Computed values

Calculations on the InSb–Hg₀.₄₃₇₅Mg₀.₅₆₂₅Te heterointerface on InSb(110) with HSE06+SOC (remark: this method failed a lab check: barrier for electrons) yield a conduction band offset ΔEc (positive if lower in InSb) of 0.421 eV.
Calculations on the In₀.₁₈₇₅Al₀.₃₁₂₅Ga₀.₅As–In₀.₀₆₂₅Al₀.₉₃₇₅As₀.₅₆₂₅P₀.₄₃₇₅ heterointerface on GaAs(001) with HSE06+SOC yield a conduction band offset ΔEc (positive if lower in In₀.₁₈₇₅Al₀.₃₁₂₅Ga₀.₅As) of -0.183 eV, a valence band offset ΔEv (positive if lower in In₀.₀₆₂₅Al₀.₉₃₇₅As₀.₅₆₂₅P₀.₄₃₇₅) of 0.583 eV, a calculated energy gap of In₀.₁₈₇₅Al₀.₃₁₂₅Ga₀.₅As of 1.550 eV and a calculated energy gap of In₀.₀₆₂₅Al₀.₉₃₇₅As₀.₅₆₂₅P₀.₄₃₇₅ of 1.950 eV.
With HSE06+SOC, we obtain for In0.125Al0.0625Ga0.8125Sb/In0.8125Ga0.1875P0.6875Sb0.3125 on InAs(001) a conduction band offset ΔEc (positive if lower in In₀.₁₂₅Al₀.₀₆₂₅Ga₀.₈₁₂₅Sb) of -0.439 eV, a valence band offset ΔEv (positive if lower in In₀.₈₁₂₅Ga₀.₁₈₇₅P₀.₆₈₇₅Sb₀.₃₁₂₅) of 0.458 eV, a calculated energy gap of In₀.₁₂₅Al₀.₀₆₂₅Ga₀.₈₁₂₅Sb of 0.555 eV and a calculated energy gap of In₀.₈₁₂₅Ga₀.₁₈₇₅P₀.₆₈₇₅Sb₀.₃₁₂₅ of 0.573 eV.
Calculations on the MgS₀.₈₁₂₅Te₀.₁₈₇₅–Hg₀.₅₆₂₅Cd₀.₄₃₇₅S heterointerface on InP(110) with HSE06+SOC yield a conduction band offset ΔEc (positive if lower in MgS₀.₈₁₂₅Te₀.₁₈₇₅) of -1.910 eV, a valence band offset ΔEv (positive if lower in Hg₀.₅₆₂₅Cd₀.₄₃₇₅S) of -0.082 eV, a calculated energy gap of MgS₀.₈₁₂₅Te₀.₁₈₇₅ of 3.035 eV and a calculated energy gap of Hg₀.₅₆₂₅Cd₀.₄₃₇₅S of 1.044 eV.
With HSE06+SOC, we obtain for the In₀.₅₆₂₅Al₀.₄₃₇₅P–AlAs heterointerface on GaAs(001) a conduction band offset ΔEc (positive if lower in In₀.₅₆₂₅Al₀.₄₃₇₅P) of -0.093 eV, a valence band offset ΔEv (positive if lower in AlAs) of -0.139 eV, a calculated energy gap of In₀.₅₆₂₅Al₀.₄₃₇₅P of 2.203 eV and a calculated energy gap of AlAs of 1.971 eV.
With HSE06+SOC, we obtain for the In₀.₇₅Al₀.₂₅As₀.₆₂₅Sb₀.₃₇₅–In₀.₁₂₅Al₀.₈₇₅Sb heterointerface on InAs(001) a conduction band offset ΔEc (positive if lower in In₀.₇₅Al₀.₂₅As₀.₆₂₅Sb₀.₃₇₅) of 0.873 eV, a valence band offset ΔEv (positive if lower in In₀.₁₂₅Al₀.₈₇₅Sb) of -0.073 eV, a calculated energy gap of In₀.₇₅Al₀.₂₅As₀.₆₂₅Sb₀.₃₇₅ of 0.515 eV and a calculated energy gap of In₀.₁₂₅Al₀.₈₇₅Sb of 1.315 eV.
With HSE06+SOC, we obtain for In0.1875Al0.8125As/In0.6875Al0.3125P on InP(001) a conduction band offset ΔEc (positive if lower in In₀.₁₈₇₅Al₀.₈₁₂₅As) of -0.072 eV, a valence band offset ΔEv (positive if lower in In₀.₆₈₇₅Al₀.₃₁₂₅P) of 0.153 eV, a calculated energy gap of In₀.₁₈₇₅Al₀.₈₁₂₅As of 1.753 eV and a calculated energy gap of In₀.₆₈₇₅Al₀.₃₁₂₅P of 1.835 eV.
With HSE06+SOC, we obtain for Hg0.125Mg0.875Se0.5625Te0.4375/Cd0.0625Mg0.9375S0.75Te0.25 on Hg0.3125Mg0.6875Se(001) a conduction band offset ΔEc (positive if lower in Hg₀.₁₂₅Mg₀.₈₇₅Se₀.₅₆₂₅Te₀.₄₃₇₅) of 0.498 eV, a valence band offset ΔEv (positive if lower in Cd₀.₀₆₂₅Mg₀.₉₃₇₅S₀.₇₅Te₀.₂₅) of 0.352 eV, a calculated energy gap of Hg₀.₁₂₅Mg₀.₈₇₅Se₀.₅₆₂₅Te₀.₄₃₇₅ of 2.084 eV and a calculated energy gap of Cd₀.₀₆₂₅Mg₀.₉₃₇₅S₀.₇₅Te₀.₂₅ of 2.934 eV.
With HSE06+SOC, we obtain for AlAs0.25P0.75/In0.75Al0.25P on GaAs(001) a conduction band offset ΔEc (positive if lower in AlAs₀.₂₅P₀.₇₅) of 0.386 eV, a valence band offset ΔEv (positive if lower in In₀.₇₅Al₀.₂₅P) of -0.254 eV, a calculated energy gap of AlAs₀.₂₅P₀.₇₅ of 1.870 eV and a calculated energy gap of In₀.₇₅Al₀.₂₅P of 2.002 eV.
Calculations on the Al₀.₃₇₅Ga₀.₆₂₅As₀.₁₂₅Sb₀.₈₇₅–In₀.₃₇₅Al₀.₅Ga₀.₁₂₅As₀.₅₆₂₅Sb₀.₄₃₇₅ heterointerface on GaSb(001) with HSE06+SOC yield a conduction band offset ΔEc (positive if lower in Al₀.₃₇₅Ga₀.₆₂₅As₀.₁₂₅Sb₀.₈₇₅) of -0.318 eV, a valence band offset ΔEv (positive if lower in In₀.₃₇₅Al₀.₅Ga₀.₁₂₅As₀.₅₆₂₅Sb₀.₄₃₇₅) of 0.272 eV, a calculated energy gap of Al₀.₃₇₅Ga₀.₆₂₅As₀.₁₂₅Sb₀.₈₇₅ of 0.992 eV and a calculated energy gap of In₀.₃₇₅Al₀.₅Ga₀.₁₂₅As₀.₅₆₂₅Sb₀.₄₃₇₅ of 0.945 eV.
Calculations on the GaP–Al₀.₁₈₇₅Ga₀.₈₁₂₅P₀.₈₇₅Sb₀.₁₂₅ heterointerface on GaP(001) with HSE06+SOC yield a conduction band offset ΔEc (positive if lower in GaP) of -0.192 eV, a valence band offset ΔEv (positive if lower in Al₀.₁₈₇₅Ga₀.₈₁₂₅P₀.₈₇₅Sb₀.₁₂₅) of -0.376 eV, a calculated energy gap of GaP of 2.218 eV and a calculated energy gap of Al₀.₁₈₇₅Ga₀.₈₁₂₅P₀.₈₇₅Sb₀.₁₂₅ of 1.650 eV.
Calculations on the AlAs₀.₇₅P₀.₁₈₇₅Sb₀.₀₆₂₅–Al₀.₅Ga₀.₅As₀.₆₈₇₅P₀.₃₁₂₅ heterointerface on AlAs₀.₅₆₂₅P₀.₄₃₇₅(110) with HSE06+SOC yield a conduction band offset ΔEc (positive if lower in AlAs₀.₇₅P₀.₁₈₇₅Sb₀.₀₆₂₅) of 0.301 eV, a valence band offset ΔEv (positive if lower in Al₀.₅Ga₀.₅As₀.₆₈₇₅P₀.₃₁₂₅) of -0.016 eV, a calculated energy gap of AlAs₀.₇₅P₀.₁₈₇₅Sb₀.₀₆₂₅ of 1.673 eV and a calculated energy gap of Al₀.₅Ga₀.₅As₀.₆₈₇₅P₀.₃₁₂₅ of 1.957 eV.